Compound; Space group; Case; Method; Result; expt.
rutile GeO2; P42/mnm, No. 136; Se substituting for Ge (Se_Ge), doped with 25% selenium; hybrid DFT (HSE06); "lattice parameter a 4.487 Å; unit cell dimension c 2.936 Å; avg. dopant–NN distance (6 neighbors) 1.994 Å; relative change in volume per atom 6.273 %"; -
Cr3Se4; P-1; -; AM05; "near-Fermi-level density of states (DOS, window half-width ≈ 0.4 eV) 0.485 states/eV per atom; largest atomic spin magnetic moment 3.019 μB"; Cr3Se4 (C2/m): ordered moment 3 μB (for Cr, 4.2 K, Cr II site)